Computed values

tetragonal SnGeO4 (#119), under biaxial strain of -3% in the (100) plane | GLLB-SC | computed minimum direct band gap 4.359 eV